Task: estimate the rev-vdW-DF2 result for the SiH$_{2}$F(a) → SiHF(a) + H(a) step on the C49-TiSi$_{2}$(021) slab terminated by Si (bulk cell with a < c < b) (remark: this method missed its lab check; the surface itself rearranges).
Answer: intrinsic activation energy of the surface step, from the adsorbed reactant 0.42 eV

Q: What does DFT (r2SCAN) give for Pnma Rh2Si(010) with one adsorbed Cl atom per cell (surface cell area 80 Å²) (remark: not checked against measurements; a wider cell would probably scatter more)?
A: The k∥-conserving fraction of electron reflection is 0.67 and the electron interband reflection coefficient is 0.54.

Task: estimate the a mean-field microkinetic model on RPBE//rev-vdW-DF2 (worse than guessing on published processes) result for thermal ALD of Ru on Ru(0001) from Ru(cymene)(tmm), then O2, then CH3OH (doses: 10 Pa for 2 s then 100 Pa for 10 s then 100 Pa for 10 s, with 5 s purges, cymene: p-cymene, tmm: trimethylenemethane) (remark: this model missed its lab check; the model has no sink for the precursor's carbon, so any that stays limits growth; etching; that may be false, as this functional puts deposition too far uphill; etching may be this functional's error).
Answer: net Ru atom uptake per ALD cycle at 400 °C -1.1 atoms/nm²

Task: estimate the DD-RSH-CAM result for substitutional Y on the In site in InN.
Answer: d$_{min}$(Y–N), q = 0 2.21 angstrom and Y displacement from the ideal lattice site, charge state 0 0.02 angstrom

Task: estimate the PBE0-D3(BJ)/SMD//B3LYP-D4 with no outer waters result for [Fe(H$_{2}$O)$_{6}$]^3+ + C$_{2}$H$_{4}$NO$_{2}$^- <=> [Fe(C$_{2}$H$_{5}$NO$_{2}$)(OH)(H$_{2}$O)$_{4}$]^2+ + H$_{2}$O (aqueous) (ligand, in any protonation state: glycinate) (remark: the same calculation in ωB97M-V/SMD missed its lab check; the method's mean absolute error on like measurements is 8.8 log units).
Answer: log stability constant (log₁₀ K) at 25 °C 25.6

Task: estimate the ωB97M-V/SMD//B3LYP-D4 result for Si–Ge bond oxidation in SiH$_{2}$(OH)-Ge(GeH$_{3}$)$_{3}$ (SiGe model cluster) by aqueous HO$_{2}$⁻ (stepwise oxidative pathway, 1 M etchant, 3 added explicit waters) (remark: this method missed its lab check; the change with temperature is unreliable; ωB97M-V's barriers for Ge and SiGe are far above those from measured etch rates).
Answer: Δ‡G at 80 °C (greatest increase from the reactants or any preceding local minimum) 31.1 kJ/mol and log10 k (Eyring, per bond, k in s⁻¹, 80 °C, 1 M etchant) 8.3

Task: estimate the optB88-vdW//rev-vdW-DF2 result for CH$_{3}$OH* dissociation to CH$_{3}$O* + H* on the IrAl(110) surface exposing both Al and Ir (remark: the same calculation in rev-vdW-DF2 missed its lab check).
Answer: intrinsic activation energy of the surface step, from the adsorbed reactant 0.46 eV and saddle-point energy with respect to the gaseous reactant -0.37 eV

Task: estimate the transition-state theory on r2SCAN+rVV10 result for MoCl5 adsorbed on a full inhibitor layer of C6H6 (bound by C6H6 → C6H5* + ½ H2; 2.7 per nm²) on clean W(110) (supercell area 1.48 nm², p$_{gas}$ = 10 Pa) (remark: not checked against measurements; each molecule is taken to wait as the bound ion; it binds more strongly between the inhibitors; the adsorbed precursor is ionized, so this holds only at about one per cell; with estimated vibrations).
Answer: common logarithm of the fraction of sites occupied by the intact molecule at equilibrium at 400 °C, disregarding reactions -0.4

Task: estimate the DD-RSH-CAM + a hydrogenic model with r2SCAN's band mass result for a substitutional Er atom in Ge (remark: an unsure finite-size correction; spin-orbit coupling matters here, and is left out; this method missed its lab check; 4f levels left out).
Answer: (0/-) level relative to the valence band maximum 0.01 eV and (0/-) level's depth below the conduction band minimum 0.70 eV

Q: What does PBE0-D3(BJ)//ωB97X-D3(BJ) give for the gas-phase dissociative electron attachment e⁻ + ZnEt(OiPr) → Zn(OiPr) + C2H5⁻ (remark: not checked against measurements)?
A: The thermodynamic energy threshold E$_{thr}$ at 0 K is 3.21 eV.

Task: estimate the rev-vdW-DF2 result for the reaction cyclo[C(CH2CH3)(SiI3)CHCHCHCH]* → cyclo[C(CH2CH3)(SiI2)CHCHCHCH]* + I* on Si-terminated IrSi(011) (axes b < a < c) (remark: this method missed its lab check).
Answer: intrinsic activation energy of the surface step, from the adsorbed reactant 1.05 eV and saddle-point energy with respect to the gaseous reactant -0.85 eV

Q: What does transition-state theory on r2SCAN+rVV10 give for the reaction O-MoCl4* + H2O → O-MoCl3(OH)* + HCl (co-reactant's ligand exchange; following O-H* + MoCl5 → O-MoCl4* + HCl; the grafted Mo is bonded to one O of the surface) on alpha-cristobalite SiO$_{2}$ (101) surface, single silanol coverage 4.9 /nm² (A = 1.63 nm² per surface cell) (remark: this method missed its lab check on barriers; a lower path may exist; the products lie above the transition state)?
A: The log rate (base 10, s⁻¹ per free site) with the gas at 1 Torr as the initial state, at 200 °C is 2.7, the log rate (base 10, s⁻¹ per free site) with the gas at 1 Torr as the initial state, at 300 °C is 2.4, the log rate (base 10, s⁻¹ per free site) with the gas at 1 Torr as the initial state, at 400 °C is 2.2, the log10(k/s⁻¹) from the adsorbed state at 100 °C is 0.5, the log10(k/s⁻¹) from the adsorbed state at 200 °C is 3.0 and the log10(k/s⁻¹) from the adsorbed state at 300 °C is 4.6.

Task: estimate the r2SCAN+rVV10 result for lone magnesium atom on a free-standing one-layer 1H-MoTe$_{2}$ membrane with one missing Te atom in the top face (adatom site after deposition from below) (remark: this method missed its lab check).
Answer: out-of-plane position relative to the sheet centre plane -3.78 angstrom

Q: What does DFT-PBEsol give for a vacancy of C in rock-salt TaC [Fm-3m] (remark: not checked against measurements)?
A: The V$_{rel}$ is -1.5 Å3, the rate of change of formation energy with (001) in-plane biaxial tensile strain is 53 meV/% and the slope of defect formation energy vs. axial tensile strain, uniaxial stress in the [100] direction is 23 meV/%.

Task: estimate the DFT (r2SCAN) result for substitutional N on the O site in amorphous In-Zn-O (In:Zn = 1:3) (O site, d(O–Zn) = 1.98, 2.03, 2.04 Å and d(O–In) = 2.06 Å in the defect-free cell) (remark: a learned potential made the glass; not checked against measurements, and a related check on crystals missed; a single hole may be bound too weakly; one site in one model).
Answer: (+/0) level's depth below the conduction band minimum 0.47 eV, (0/-) level's depth below the conduction band minimum 0.19 eV, (+/0) level relative to the valence band maximum 0.37 eV and (0/-) level relative to the valence band maximum 0.65 eV

Task: estimate the r2SCAN+rVV10 result for a gain peak (mostly the O-H stretch of hydrogen-bonded OH bonded to two Al; the highest in wavenumber of 3 such) in the infrared difference spectrum (after less before, reacting groups only, field normal to the surface, 20 cm-1 line width) of the step O-H* + MoF6 → O-MoF5* + HF on hydroxyl-terminated α-Al$_{2}$O$_{3}$(0001) (15.3 μ-OH/nm²) (in-plane cell area of 1.4 nm²) (remark: such values missed their lab check in r2SCAN+rVV10; the product may have lower forms).
Answer: harmonic frequency 3831 cm^-1

Task: estimate the DFT (r2SCAN) result for As hopping between interstitial positions in baddeleyite-type HfO$_{2}$ (path: the lowest for long-range travel along one line, charge +3) (remark: not checked against measurements).
Answer: minimum eigenvalue of ΔP$_{ij}$ = P$_{ij}$(saddle) − ⟨P$_{ij}$(ground state)⟩, averaged over orientations, P being the elastic dipole tensor (positive for expansion) 1.8 eV, middle principal value of the elastic dipole difference between the transition state and the orientational average of the ground state, positive for expansion 5.6 eV and largest principal value of the saddle-point elastic dipole tensor relative to the orientationally averaged ground-state dipole tensor (positive for lattice expansion) 8.8 eV

Task: estimate the RPBE ΔSCF on r2SCAN+rVV10 geometries result for a C atom (bonded to H, 2 C and Ru; one of 4 alike) of intact adsorbed (benzene)(1,3-cyclohexadiene)ruthenium on bare RuAl(110) (coverage 1.00 per nm²) (remark: not checked against measurements; partly dissociated, with a bond stretched by over 18%; at best metastable, as a reacted form is lower).
Answer: core-level C 1s binding-energy shift (relative to C bonded to H, 2 C and Ru in gaseous Ru(C6H6)(chd), 1.41, 1.42 and 2.21 Å from its heavy neighbours, after adding the adsorbate-free surface's work function) -1.37 eV

Q: What does r2SCAN with HSE06 band edges give for substitutional Sb on the Ta site in B-Ta$_{2}$O$_{5}$ (remark: such peaks were too low in GaN)?
A: The PL peak position for radiative hole capture by the -2 charge state is 2.41 eV.

Task: estimate the scalar-relativistic MP2 result for a pair of neutral Li and Cu atoms in vacuum (lowest-energy state found, classical scattering from the repulsive branch, as a function of c.m. collision energy) (remark: not checked against measurements).
Answer: σ$_{MT}$(E = 100 eV) 1.49 Å², σ$_{MT}$(E = 300 eV) 0.759 Å², σ$_{MT}$(E = 1000 eV) 0.307 Å² and σ$_{MT}$(E = 3000 eV) 0.119 Å²

Task: estimate the r2SCAN-D4/SMD//B3LYP-D4 result for the aqueous cleavage of the Si-O bond of Si(OSi(OH)3)2(OH)-OSi(OH)3 (a cluster model of SiO2) by HF2⁻ (3 extra explicit H2O, [etchant] = 1 M, associative pathway) (remark: this method missed its lab check).
Answer: ΔG of the reactant complex vs. separated reactants (25 °C) -21.1 kJ/mol, relative Gibbs energy of TS1 (Si-F bond forming and H transfer, 25 °C, separated reactants taken as zero) 30.0 kJ/mol, Gibbs energy of the addition intermediate at 25 °C measured from the isolated reactants 16.9 kJ/mol, relative Gibbs energy of TS2 (Si-O cleavage and H transfer, 25 °C, separated reactants = 0) 20.6 kJ/mol and Gibbs free energy change from the separated reactants to the product complex at 25 °C -12.8 kJ/mol

Q: What does DFT (r2SCAN) give for an O atom (bonded to 1 Ga and 3 Zn; 3.82 Å from the defect) at an O vacancy holding one H (charge -1; as H on metal; the missing O was bonded to 2 Ga and 2 Zn; nearest metals Ga at 1.5 Å, Ga at 1.6 Å, Zn at 1.9 Å, Zn at 2.4 Å and Zn at 2.9 Å) in amorphous ternary oxide containing gallium and zinc in a mole ratio of 1 to 1 (remark: such values missed their lab check; a learned potential made the glass; metals trap two of the electrons, and in HSE06 such forms are almost never as stable as charge +1)?
A: The C_Q(¹⁷O) is -3.74 MHz and the electric field gradient asymmetry parameter is 0.45.

Task: estimate the LDA on rescaled PBEsol geometries result for the A step (close-packed, with a square microfacet) on the (111) surface of Al3Sc (L12 structure, unreconstructed, one layer high, from the vicinal (112) surface with terraces 6.7 Å wide, lowest-energy edge termination in PBEsol at midway chemical potentials, whose least coordinated atom is Sc with 7 neighbours, with 0.33 more Sc atoms per period than the crystal and its terraces would have) (remark: the same calculation in r2SCAN+rVV10 missed its lab check).
Answer: E$_{step}$ per period (μ halfway between the pure-element limits) 561 meV, step energy per unit length at chemical potentials midway between the pure-element limits 98.2 meV/Å, formation energy per step period at the chemical potential of elemental aluminum 893 meV and formation energy per step period at the chemical potential of elemental scandium 229 meV

Q: What does scalar-relativistic PBE0 give for a pair of neutral B and Sc atoms in vacuum (head-on impact, CM-frame energies, lowest electronic state obtained) (remark: not checked against measurements)?
A: The closest-approach distance at 1000 eV is 0.3044 angstrom and the closest-approach distance at 3000 eV is 0.1793 angstrom.

Q: What does DFT (r2SCAN) give for monoclinic (P21/c) HfO2 with Te on 6.25% of the cation sites (stress-free, one quasi-random Hf30Te2O64 cell) (remark: not checked against measurements)?
A: The theoretical band gap (counting any defect levels) is 3.86 eV.

Q: What does r2SCAN+rVV10//rev-vdW-DF2 give for the reaction 13/6 NbSi2(s) + Nb(CH3O)5(g) → 5/2 SiO2(s) + 19/6 NbC(s) + 11/6 SiC(s) + 15/2 H2(g) (remark: this method missed its lab check, putting depositions too far uphill)?
A: The ZPE-uncorrected reaction energy (electronic energies only) is -9.37 eV, the reaction free energy at 200 °C with each gas at 1 bar is -13.68 eV, the reaction free energy at 300 °C with each gas at 1 bar is -14.24 eV and the reaction free energy at 400 °C with each gas at 1 bar is -14.82 eV.

Task: estimate the r2SCAN on r2SCAN+rVV10 geometries result for a Pca2_1 Hf$_{0.5}$Zr$_{0.5}$O$_{2}$ (111) slab in vacuum (5 cation layers) (c as the polar axis, Hf layers alternating with Zr layers, each surface carrying 4 adsorbed H$_{2}$O per 45 Å²) (remark: the same calculation in r2SCAN+rVV10 missed its lab check; includes the effect of the field from its faces' net charge).
Answer: adsorption energy per H$_{2}$O relative to the bare film (negative if favorable) -1.157 eV

Task: estimate the r2SCAN+rVV10//rev-vdW-DF2 result for H atom transfer from adsorbed SiH$_{3}$Cl to the Si-terminated Mo$_{5}$Si$_{3}$(110) surface, leaving SiH$_{2}$Cl* (remark: not checked against measurements).
Answer: ΔE$_{r}$ (each adsorbed species calculated separately) -0.75 eV

Task: estimate the r2SCAN-D4//ωB97X-D3(BJ) result for gaseous CHF2Cl (name: chlorodifluoromethane) (remark: not checked against measurements).
Answer: adiabatic electron affinity (AEA) with the anion as a loose complex of fragments 0.60 eV

Q: What does DD-PBE0 on HSE06 geometries give for substitutional B on the Si site paired with H at an interstitial site in Si$_{2}$N$_{2}$O [Cmc2$_{1}$, no. 36] (charge -1, spin 1/2, about C1 symmetry, nucleus: Si with 1 O at 1.64 Å and 3 N at 1.71 to 1.74 Å, 2.82 Å from the atom with the most spin) (remark: this charge is never the stable one)?
A: The integrated spin magnetization in the atom's Voronoi volume is -0.001 electrons.

Q: What does DFT (r2SCAN) give for interstitial B at the coincidence interface of C54 TiSi2(001) with Ta-terminated WC-type TaN(0001) (1.38 nm² per solute atom, 7:19 coincidence of surface unit cells, 4.2° in-plane rotation, strain in TaN of -1.2% and -1.8%, a-axis shortest and c-axis longest) (remark: this method missed its lab check; an idealized interface, with no sites tried inside the TaN; the host has moments that may be an artifact; the conductor would break within itself first)?
A: The ΔW$_{sep}$ per solute atom (Rice-Wang), solute on the TaN fracture surface, negative for embrittlement is 0.45 eV and the solute effect on work of separation, ΔW$_{sep}$ per unit area, solute on the TaN cleavage surface is 0.05 J/m^2.

Q: What does HSE06+rVV10 on r2SCAN+rVV10 geometries give for single Sc adatom on a free-standing pristine hexagonal SiO$_{2}$ bilayer (remark: the same calculation in r2SCAN+rVV10 missed its lab check)?
A: The binding energy at the most stable site, relative to the free atom (positive = bound) is 0.13 eV and the E$_{TS}$ (through-sheet penetration, free atom = 0) is 1.07 eV.